Calculated properties

At the r2SCAN+rVV10 with HSE06 band edges level, Li_Zn in Mg₂CdZn₂Te₅ (I4̄m2, no. 119) shows a transition level ε(0/−1) measured from the VBM of 0.12 eV and a transition level ε(0/−1) measured down from the CBM of 2.21 eV.
According to r²SCAN, the (Se_Si + In_Si) complex in diamond cubic Si (Fd3̄m, no. 227) (remark: at or just beyond a band edge in HSE06) has a transition level ε(0/−1) measured from the VBM of 0.90 eV.
At the r2SCAN+rVV10 with HSE06 band edges level, Sb_Ge in CuInGeSe₄ (I4̄, no. 82) shows a transition level ε(+1/0) measured from the VBM of 0.81 eV, a transition level ε(+1/0) measured down from the CBM of 0.93 eV, a transition level ε(0/−1) measured from the VBM of 0.90 eV and a transition level ε(0/−1) measured down from the CBM of 0.83 eV.
At the HSE06 level, O on F's site next to Y on Ca's site in CaF2 (Fm-3m) (remark: the host may rearrange around O_F–Y_Ca(+2)) shows a transition level ε(+2/+1) measured from the VBM of 1.65 eV and a transition level ε(+2/+1) measured down from the CBM of 7.80 eV.
At the HSE06 level, Cr_Ge in CaGeO₃ (I4₁/a, no. 88) (site 4a at 0 0.25 0.12) (remark: further charges may be stable) shows a transition level ε(+2/+1) measured from the VBM of 1.31 eV, a transition level ε(+2/+1) measured down from the CBM of 3.27 eV, a transition level ε(+1/0) measured from the VBM of 2.53 eV and a transition level ε(+1/0) measured down from the CBM of 2.04 eV.
According to PBE0, Hf on Al's site next to Zn on Al's site in alpha-Al2O3 (R-3c) (remark: Hf_Al–Zn_Al(-2) is lower with its parts further apart) has a transition level ε(−1/−2) measured from the VBM of 8.08 eV.
According to HSE06, V_In in Ag₂InGaTe₄ (I4̄, no. 82) (remark: further charges may be stable) has a transition level ε(0/−1) measured from the VBM of 0.33 eV and a transition level ε(0/−1) measured down from the CBM of 0.80 eV.
According to r2SCAN with HSE06 band edges, Tiᵢ in Ca₂Ti₃O₈ (C2/m, no. 12) (remark: further charges may be stable) has a transition level ε(+4/+3) measured from the VBM of 3.43 eV and a transition level ε(+4/+3) measured down from the CBM of 0.99 eV.
At the r2SCAN+rVV10 with HSE06 band edges level, La_Hg in Ag₂HgSnTe₂S₂ (C2, no. 5) shows a transition level ε(+1/0) measured from the VBM of 0.65 eV and a transition level ε(+1/0) measured down from the CBM of 0.01 eV.
At the DD-RSH-CAM level, V_Ag in Ag₂Al₂Te₃Se (C2, no. 5) shows a transition level ε(0/−1) measured from the VBM of 0.06 eV and a transition level ε(0/−1) measured down from the CBM of 2.41 eV.
At the r2SCAN with HSE06 band edges level, N_O in KGeO(PO₄) (Pna2₁, no. 33) (site 4a at 0.11 0.81 0.53) shows a transition level ε(+1/0) measured from the VBM of 0.24 eV, a transition level ε(+1/0) measured down from the CBM of 5.40 eV, a transition level ε(0/−1) measured from the VBM of 2.49 eV and a transition level ε(0/−1) measured down from the CBM of 3.15 eV.
According to r²SCAN, Ge on Si's site next to Si on N's site in β-Si3N4 (P63/m) (remark: Ge_Si–Si_N can rearrange into a lower defect) has a transition level ε(+3/+2) measured from the VBM of 0.40 eV.